Calculated properties

Ag2MnSnS4 [Pmn21] by r2SCAN and PBEsol+U (remark: signs depend on the cell's orientation) => piezoelectric matrix element d15 (strain-charge form) 11.9 pC/N, piezoelectric matrix element d24 (strain-charge form) 16.7 pC/N, piezoelectric matrix element d31 (strain-charge form) 3.5 pC/N, piezoelectric matrix element d32 (strain-charge form) 5.8 pC/N, piezoelectric matrix element d33 (strain-charge form) -8.3 pC/N
huntite-type cerium scandium borate by r2SCAN+U and HSE06 (remark: signs depend on the cell's orientation) => piezoelectric matrix element d11 (strain-charge form) -11.9 pC/N, piezoelectric matrix element d14 (strain-charge form) 25.7 pC/N
In3PO4 [No. 173] by r²SCAN (remark: signs depend on the cell's orientation) => piezoelectric matrix element d14 (strain-charge form) -2.9 pC/N, piezoelectric matrix element d15 (strain-charge form) -1.0 pC/N, piezoelectric matrix element d31 (strain-charge form) -1.6 pC/N, piezoelectric matrix element d33 (strain-charge form) 3.0 pC/N
Nd3MnAlS7 [No. 173] by r2SCAN and HSE06 (remark: signs depend on the cell's orientation) => piezoelectric matrix element d14 (strain-charge form) -1.1 pC/N, piezoelectric matrix element d15 (strain-charge form) 1.4 pC/N, piezoelectric matrix element d31 (strain-charge form) 14.3 pC/N, piezoelectric matrix element d33 (strain-charge form) -41.8 pC/N
Ba2Ca2BiSbO [No. 107] by r2SCAN+rVV10 and r2SCAN (remark: signs depend on the cell's orientation) => piezoelectric matrix element d15 (strain-charge form) 0.6 pC/N, piezoelectric matrix element d31 (strain-charge form) -0.9 pC/N, piezoelectric matrix element d33 (strain-charge form) 2.6 pC/N
Nb3O7F [Cm] by r²SCAN (remark: signs depend on the cell's orientation) => piezoelectric matrix element d31 (strain-charge form) -1.0 pC/N, piezoelectric matrix element d32 (strain-charge form) -1.6 pC/N, piezoelectric matrix element d33 (strain-charge form) 7.3 pC/N, piezoelectric matrix element d35 (strain-charge form) 0.3 pC/N
chalcopyrite InAlAs2 [I-42d] by r2SCAN+rVV10 and r2SCAN (remark: signs depend on the cell's orientation) => piezoelectric matrix element d14 (strain-charge form) -0.3 pC/N, piezoelectric matrix element d36 (strain-charge form) -0.9 pC/N
YCuS2 [No. 19] by r²SCAN (remark: signs depend on the cell's orientation) => piezoelectric matrix element d14 (strain-charge form) 7.1 pC/N, piezoelectric matrix element d25 (strain-charge form) 1.2 pC/N, piezoelectric matrix element d36 (strain-charge form) -1.9 pC/N
AgGaTeS [Cc] by r2SCAN+rVV10 and r2SCAN (remark: signs depend on the cell's orientation) => piezoelectric matrix element d11 (strain-charge form) -3.2 pC/N, piezoelectric matrix element d12 (strain-charge form) 1.7 pC/N, piezoelectric matrix element d13 (strain-charge form) 1.4 pC/N, piezoelectric matrix element d15 (strain-charge form) -9.0 pC/N, piezoelectric matrix element d24 (strain-charge form) 8.6 pC/N, piezoelectric matrix element d26 (strain-charge form) 7.7 pC/N
La3NiGaS7 [No. 173] by r2SCAN and HSE06 (remark: signs depend on the cell's orientation) => piezoelectric matrix element d14 (strain-charge form) -1.9 pC/N, piezoelectric matrix element d15 (strain-charge form) 2.5 pC/N, piezoelectric matrix element d31 (strain-charge form) 22.3 pC/N, piezoelectric matrix element d33 (strain-charge form) -60.2 pC/N
BaCaZnSb2 [No. 36] by r2SCAN+rVV10 and r2SCAN (remark: signs depend on the cell's orientation) => piezoelectric matrix element d15 (strain-charge form) 4.3 pC/N, piezoelectric matrix element d24 (strain-charge form) 15.3 pC/N, piezoelectric matrix element d31 (strain-charge form) 3.7 pC/N, piezoelectric matrix element d32 (strain-charge form) 9.1 pC/N, piezoelectric matrix element d33 (strain-charge form) -16.5 pC/N
InGa2Sb3 [No. 9] by r2SCAN+rVV10 and r2SCAN (remark: signs depend on the cell's orientation) => piezoelectric matrix element d31 (strain-charge form) -1.5 pC/N, piezoelectric matrix element d32 (strain-charge form) -1.6 pC/N, piezoelectric matrix element d33 (strain-charge form) 3.2 pC/N, piezoelectric matrix element d35 (strain-charge form) 0.1 pC/N
SrLaAsTe [No. 160] by r2SCAN+rVV10 and r2SCAN (remark: signs depend on the cell's orientation) => piezoelectric matrix element d15 (strain-charge form) -3.6 pC/N, piezoelectric matrix element d22 (strain-charge form) 0.6 pC/N, piezoelectric matrix element d31 (strain-charge form) -1.1 pC/N, piezoelectric matrix element d33 (strain-charge form) 1.9 pC/N
Mg2MnWO6 [No. 146] by r2SCAN+U and HSE06 (remark: signs depend on the cell's orientation) => piezoelectric matrix element d11 (strain-charge form) 2.9 pC/N, piezoelectric matrix element d14 (strain-charge form) -8.3 pC/N, piezoelectric matrix element d15 (strain-charge form) 16.3 pC/N, piezoelectric matrix element d22 (strain-charge form) 3.8 pC/N, piezoelectric matrix element d31 (strain-charge form) 0.5 pC/N, piezoelectric matrix element d33 (strain-charge form) 2.6 pC/N
K2Te2 [P-62m] by r2SCAN+rVV10 and r2SCAN (remark: signs depend on the cell's orientation) => piezoelectric matrix element d11 (strain-charge form) -1.4 pC/N
MgAl2Te2Se2 [No. 1] by r2SCAN+rVV10 and r2SCAN (remark: signs depend on the cell's orientation) => piezoelectric matrix element d21 (strain-charge form) -1.0 pC/N, piezoelectric matrix element d22 (strain-charge form) 1.4 pC/N, piezoelectric matrix element d23 (strain-charge form) 0.1 pC/N, piezoelectric matrix element d24 (strain-charge form) 0.8 pC/N, piezoelectric matrix element d25 (strain-charge form) -4.5 pC/N, piezoelectric matrix element d26 (strain-charge form) 0.2 pC/N